Simulation summary

GGA-PBEsol run on monoclinic HfMgO₃ [C2/m] (remark: doubtful) finished: hole mass (harmonic mean over directions) = 2.117 m_e
PET-MAD-S 1.6 (machine-learned potential) run on orthorhombic GaAl₂Ag₃Sc₃Li₃ [Imm2] finished: lowest optical phonon at the zone centre (negative if imaginary) = 57.77 cm⁻¹
r²SCAN run on monoclinic VTa₂CN₂ [Cm] finished: density of states within about 0.2 eV of the Fermi level = 0.539 states/eV per atom, resistivity times mean free path, ρλ (mean over directions) = 12.62 10⁻¹⁶ Ω m²
GGA-PBEsol run on rhombohedral ordered Mg₀.₂Cd₀.₂Hg₀.₆S [R3m], biaxial ε∥ = -4.5%, (101̄0) plane (remark: without LO-TO splitting) finished: highest zone-center phonon = 367 cm-1